Simulation summary

r²SCAN+U predicts that Cr₂Nb₂O₁₁ (R3̄m) has a V/N of 14.7 A^3/atom.